Crystal & Symmetry & Case & Functional & Remark & Surface energy [J m⁻²] \\
\hline
YMg$_3$(AsO$_4$)(SO$_4$)$_3$ & #115 & (110) facet & r²SCAN & - & 0.59 \\
Rb$_2$TiSi$_3$O$_9$ & #176 & (10-11) facet & r²SCAN & may be polar & 1.07 \\
LiZn$_3$InS$_5$ & #1 & (-312) facet & r2SCAN+rVV10 & - & 0.71 \\
MoHg7As7P6 & R3 & (01-15) surface & r²SCAN & perhaps lowered by a distortion & 0.21 \\
Ta$_4$N$_3$ & #166 & (10-17) facet & r²SCAN & - & 2.91 \\
Sr$_5$Cu$_{12}$MnSi$_6$Se$_{24}$ & #5 & (010) facet & r²SCAN & - & 0.22 \\
strontium thiogallate (SrGa$_2$S$_4$) & #70 & (311) facet & r²SCAN & - & 0.52 \\
Li$_2$Zn$_5$TiS$_8$ & #81 & (101) facet & r²SCAN & may be polar & 0.63 \\
TiTaMo4 & Cmmm & (010) surface & r²SCAN & - & 3.21 \\
Sr$_2$Pt$_6$Si & #166 & (0001) facet & r²SCAN & - & 1.03 \\
Ti$_8$CN$_2$ & #12 & (001) facet & r²SCAN & - & 1.92 \\
Zr$_6$VBr$_{11}$ & #2 & (110) facet & r2SCAN+rVV10 & - & 0.19 \\
HfH$_2$S & #59 & (011) facet & r²SCAN & - & 0.62 \\
Zr$_2$MoC$_3$ & #12 & (131) facet & r²SCAN & - & 1.40 \\
CsBa$_4$Ge$_3$ & #140 & (001) facet & r2SCAN+rVV10 & - & 0.57 \\
CuPd(HCO$_3$)(NO$_3$)$_3$ & #4 & (100) facet & r2SCAN+U+rVV10 & - & 0.16 \\